non-crystalline In–Ga–Zn oxide with [In]:[Ga]:[Zn] = 1:4:1, O atom (bonded to 1 In and 2 Ga; 2.63 Å from the defect) at an O vacancy holding one H (charge -1; as H on metal; the missing O was bonded to 1 In and 2 Ga; nearest metals Ga at 1.7 Å, In at 1.8 Å, Ga at 2.3 Å, Ga at 3.2 Å and Ga at 3.3 Å); r²SCAN (remark: such values missed their lab check; a learned potential made the glass; metals trap two of the electrons, and in HSE06 such forms are almost never as stable as charge +1); ¹⁷O quadrupole coupling constant (C_Q) 4.43 MHz; η (EFG) 0.81
non-crystalline InGaZnO₄, O atom (bonded to 2 In and 1 Ga; 3.40 Å from the defect) at an O vacancy (charge +2; the missing O was bonded to 2 In and 2 Zn; nearest metals Zn at 2.1 Å, In at 2.3 Å, In at 2.4 Å, Zn at 2.6 Å and Ga at 3.2 Å); LAK on r2SCAN geometries (remark: such values missed their lab check; a learned potential made the glass); ¹⁷O quadrupole coupling constant (C_Q) 4.28 MHz
non-crystalline In–Ga–Zn oxide with [In]:[Ga]:[Zn] = 4:1:1, O atom (bonded to 3 In and 1 Ga; to 2 In and 1 Ga without the defect; 3.09 Å from the defect) at interstitial H (charge +1; as a hydroxyl; nearest metals Zn at 2.3 Å, In at 2.6 Å, Ga at 2.7 Å, In at 2.7 Å and In at 2.9 Å); LAK on r2SCAN geometries (remark: such values missed their lab check; a learned potential made the glass; includes a lasting rearrangement of the glass); ¹⁷O quadrupole coupling constant (C_Q) 3.06 MHz
amorphous oxide of In and Zn in the atomic ratio 1:2, O atom (bonded to 1 In and 3 Zn; 2.72 Å from the defect) at an O vacancy holding one H (charge -1; as H on metal; the missing O was bonded to 4 In; nearest metals In at 1.9 Å, In at 2.2 Å, In at 2.3 Å, In at 2.7 Å and Zn at 2.9 Å); HSE06 on r2SCAN geometries (remark: such values missed their lab check; a learned potential made the glass; it may ionize in a larger cell; metals trap two of the electrons, and in HSE06 such forms are almost never as stable as charge +1); ¹⁷O quadrupole coupling constant (C_Q) 4.39 MHz
amorphous In-Ga-Zn oxide (In:Ga:Zn = 1:3:2), O atom (bonded to 2 In, 1 Ga and 1 Zn; 3.35 Å from the defect) at interstitial H (charge -1; as H on metal; nearest metals Zn at 1.6 Å, In at 2.1 Å, Ga at 2.4 Å, Ga at 3.1 Å and Ga at 3.2 Å); r²SCAN (remark: such values missed their lab check; a learned potential made the glass; usually not the lowest form at this charge; includes a lasting rearrangement of the glass; the sign means little, as η is near 1); ¹⁷O quadrupole coupling constant (C_Q) 3.88 MHz; η (EFG) 0.98
non-crystalline Ga₂O₃, O atom (bonded to 3 Ga at 1.85 to 1.94 Å) (the higher in coupling of 2 such), defect-free, melt-quenched sample 1; r²SCAN (remark: such values missed their lab check; a learned potential made the glass); ¹⁷O quadrupole coupling constant (C_Q) 4.61 MHz; η (EFG) 0.84
non-crystalline In–Ga–Zn oxide with [In]:[Ga]:[Zn] = 1:2:1, O atom (bonded to 2 Ga and 1 Zn; 2.96 Å from the defect) at an O vacancy holding two H (charge 0; as two H on metals; the missing O was bonded to 1 Ga and 3 Zn; nearest metals Zn at 1.7 Å, Zn at 1.9 Å, Zn at 1.9 Å, Ga at 2.4 Å and In at 3.5 Å); HSE06 on r2SCAN geometries (remark: such values missed their lab check; a learned potential made the glass; includes a lasting rearrangement of the glass); ¹⁷O quadrupole coupling constant (C_Q) 5.58 MHz
amorphous In-Ga-Zn oxide (In:Ga:Zn = 1:3:6), O atom (bonded to 2 In, 1 Ga and 1 Zn; 2.65 Å from the defect) at an O vacancy holding one H (charge -1; as H on metal; the missing O was bonded to 2 In, 1 Ga and 1 Zn; nearest metals In at 2.0 Å, Zn at 2.0 Å, Ga at 2.5 Å, In at 2.6 Å and Zn at 3.1 Å); r²SCAN (remark: such values missed their lab check; a learned potential made the glass; the structure isn't a minimum in HSE06; metals trap two of the electrons, and in HSE06 such forms are almost never as stable as charge +1; includes a lasting rearrangement of the glass); ¹⁷O quadrupole coupling constant (C_Q) 1.63 MHz; η (EFG) 0.45